Simulation summary

orthorhombic TiSi2 (Fddd), bound Cl–vacancy pair, with the vacancy on the Si site,, Cl next to 5 Ti and 9 Si
functional: RPBE on rescaled r²SCAN geometries
remark: not checked against measurements
binding energy of interstitial Cl to the vacancy (positive if they attract, without zero-point energy): 4.69 eV
binding energy of interstitial Cl to the vacancy (positive if they attract, with zero-point energy from r2SCAN): 4.69 eV

cubic RhAl (Pm-3m), bound Cl–vacancy pair, with the vacancy on the Al site,, Cl next to 8 Rh and 6 Al
functional: r²SCAN+rVV10 on rescaled r²SCAN geometries
remark: not checked against measurements; the small cell strains the interstitial, raising its energy
binding energy of interstitial Cl to the vacancy (positive if they attract, without zero-point energy): 4.52 eV
binding energy of interstitial Cl to the vacancy (positive if they attract, with zero-point energy from r2SCAN): 4.56 eV

CuAl2 (I4/mcm), Cl trapped at a vacancy of Cu, Cl next to 4 Al and 2 Cu, one Al atom moved from its own site to a site of Cu
functional: RPBE on rescaled r²SCAN geometries
remark: not checked against measurements
binding energy of interstitial Cl to the vacancy (positive if they attract, without zero-point energy): 0.66 eV
binding energy of interstitial Cl to the vacancy (positive if they attract, with zero-point energy from r2SCAN): 0.67 eV

cubic CoAl (Pm-3m), bound Cl–vacancy pair, with the vacancy on the Co site,, Cl next to 8 Al and 5 Co
functional: r²SCAN+rVV10 on rescaled r²SCAN geometries
remark: not checked against measurements; run without spin, though r2SCAN would give the crystal moments; the small cell strains the interstitial, raising its energy
binding energy of interstitial Cl to the vacancy (positive if they attract, without zero-point energy): 3.99 eV
binding energy of interstitial Cl to the vacancy (positive if they attract, with zero-point energy from r2SCAN): 4.04 eV

orthorhombic NiSi (Pnma), bound Cl–vacancy pair, with the vacancy on the Si site,, Cl next to 6 Ni
functional: RPBE on rescaled r²SCAN geometries
remark: not checked against measurements; the small cell strains the interstitial, raising its energy
binding energy of interstitial Cl to the vacancy (positive if they attract, without zero-point energy): 3.44 eV
binding energy of interstitial Cl to the vacancy (positive if they attract, with zero-point energy from r2SCAN): 3.43 eV

hexagonal TaN (P-62m), bound Cl–vacancy pair, with the vacancy on the Ta site,, the lowest of the inequivalent Ta sites, Cl next to 1 Ta and 6 N
functional: RPBE on rescaled r²SCAN geometries
remark: not checked against measurements; the small cell strains the interstitial, raising its energy; includes the vacancy's move to another kind of site
binding energy of interstitial Cl to the vacancy (positive if they attract, without zero-point energy): 3.35 eV
binding energy of interstitial Cl to the vacancy (positive if they attract, with zero-point energy from r2SCAN): 3.37 eV

PtAl2 (Fm-3m), Cl trapped at a vacancy of Al, Cl next to 4 Pt and 6 Al
functional: r²SCAN+rVV10 on rescaled r²SCAN geometries
remark: not checked against measurements; a lower, broken-up form of the interstitial isn't counted
binding energy of interstitial Cl to the vacancy (positive if they attract, without zero-point energy): 2.63 eV
binding energy of interstitial Cl to the vacancy (positive if they attract, with zero-point energy from r2SCAN): 2.63 eV

Ru2Al3 (I4/mmm), Cl trapped at a vacancy of Ru, Cl next to 4 Ru and 5 Al, one Al atom moved from its own site to a site of Ru
functional: PBEsol on rescaled r²SCAN geometries
remark: not checked against measurements
binding energy of interstitial Cl to the vacancy (positive if they attract, without zero-point energy): 3.07 eV
binding energy of interstitial Cl to the vacancy (positive if they attract, with zero-point energy from r2SCAN): 3.09 eV